{"formula": "Ca2In2S5", "case": "sheet, two layers, turned 180°, S over S", "xc": "r2SCAN+rVV10", "electron affinity [eV]": 4.68}
{"formula": "H2S2Sr", "case": "atomically thin sheet, two monolayers in the same orientation, hydrogen above sulfur", "xc": "HSE06+D3", "electron affinity [eV]": 1.10}
{"formula": "SnHgSe2", "case": "sheet, two layers, turned 180°, Se over Sn", "xc": "HISS", "remark": "doubtful", "electron affinity [eV]": 4.18}
{"formula": "germanium phosphide", "case": "atomically thin sheet, parallel-stacked bilayer, P on top of P", "xc": "r2SCAN", "electron affinity [eV]": 4.53}
{"formula": "AsGaSiTe", "case": "atomically thin sheet", "xc": "BEEF-vdW", "remark": "doubtful", "electron affinity [eV]": 4.42}
{"formula": "HNbS2", "case": "atomically thin sheet, two monolayers in the same orientation, sulfur above hydrogen", "xc": "LDA", "electron affinity [eV]": 4.54}
{"formula": "Bi2Pb2S5", "case": "atomically thin sheet, 180°-twisted bilayer, S-on-S stacking", "xc": "LDA", "electron affinity [eV]": 5.53}
{"formula": "Sc2Se3", "case": "sheet, two layers, parallel, Se over Sc", "xc": "WC", "electron affinity [eV]": 4.97}